Computed values

According to LAK, InSbTe3 (Cm) (at 0.5 GPa) has a computed Eg (direct) of 0.841 eV.

At the PET-OMAD-S (machine-learned potential) level, Hf2ZrTi2N5 (Imm2) (+1% biaxial strain in the (001) plane) shows a total energy per atom referenced to zero strain of 3.088 meV atom⁻¹ and an average in-plane stress (tensile positive) of 4.509 GPa.

At the SevenNet-l3i5+D3(BJ) (machine-learned potential) level, ordered Si0.5Ge2.5N4 (Pm) (+1.6% biaxial strain in the (001) plane) shows a volume per atom of 12 Å³/atom.

At the r2SCAN meta-GGA level, indium oxide (P3_121) (+1% biaxial strain in the (11-20) plane, other dimensions held) shows an average nearest-neighbour interatomic distance of 2.143 Å, a shortest O–neighbor distance in the first coordination shell of 2.127 Å and a longest O–X distance (X = first-shell neighbor) of 2.278 Å.

According to PBE+U, SmLaRh2Ni2 (Imm2) (on the lattice of SmLaRh2Pt2) has a N(E) within ~0.2 eV of EF of 0.717 states/eV per atom, a spin polarisation of the electronic states near the Fermi level of 15.79 % and a largest single-site spin moment (m_max) of 5.863 μ_B.

According to RPBE, FeRu (Pm-3m) (-1% biaxial strain in the (001) plane) has a N(E) within ~0.4 eV of EF of 0.951 states/eV per atom and a largest single-site spin moment (m_max) of 2.590 μ_B.

According to DFT (PBE), Sr2HfPbO6 (Fm-3m) has a hole eff. mass (directional harmonic avg.) of 1.286 m_e.

According to DFT (PBE), GaAlNP (R3m) has a unit-cell parameter a of 3.550 Å, a unit-cell edge length c of 17.53 Å, a D_calc of 3.689 g cm⁻³ and an average nearest-neighbour interatomic distance of 2.050 Å.